With r2SCAN+rVV10 and r2SCAN, we obtain for Ba2SnS4 [#40] an average longitudinal optical (LO) phonon energy of 25 meV.
Calculations on MgCd2S3 [#36] with r2SCAN yield an average longitudinal optical (LO) phonon energy of 39 meV.
With r2SCAN+rVV10 and r2SCAN, we obtain for BaCaMgAs2 [Cmc21] an average longitudinal optical (LO) phonon energy of 23 meV.
With r2SCAN, we obtain for SrSc2O4 [Pnma] an average longitudinal optical (LO) phonon energy of 77 meV.
With r2SCAN+rVV10 and r2SCAN, we obtain for KSmSe2 [#166] an average longitudinal optical (LO) phonon energy of 25 meV.
Calculations on Sr6P3N [#148] with r2SCAN+rVV10 and r2SCAN yield an average longitudinal optical (LO) phonon energy of 35 meV.
With r2SCAN, we obtain for LiNbO3-type zinc metastannate [#161] an average longitudinal optical (LO) phonon energy of 62 meV.
With r2SCAN, we obtain for CsNaTiF6 [#57] an average longitudinal optical (LO) phonon energy of 31 meV.
With r2SCAN, we obtain for K2Pb2O3 [#199] an average longitudinal optical (LO) phonon energy of 49 meV.
Calculations on Ga3Al2P3S3 [#25] with r2SCAN yield an average longitudinal optical (LO) phonon energy of 44 meV.
With r2SCAN, we obtain for LaNbO4 [P2/c] an average longitudinal optical (LO) phonon energy of 69 meV.
Calculations on Sr2CaWN4 [Pmn21] with r2SCAN yield an average longitudinal optical (LO) phonon energy of 54 meV.
Calculations on gamma-copper(I) bromide [#216] with r2SCAN yield an average longitudinal optical (LO) phonon energy of 20 meV.
Calculations on SrTeSe2 [#31] with r2SCAN+rVV10 and r2SCAN yield an average longitudinal optical (LO) phonon energy of 17 meV.
With r2SCAN+rVV10 and r2SCAN, we obtain for Bi2ZnO4 [#12] an average longitudinal optical (LO) phonon energy of 44 meV.
With r2SCAN+rVV10 and r2SCAN, we obtain for Ba2SiP2 [#14] an average longitudinal optical (LO) phonon energy of 25 meV.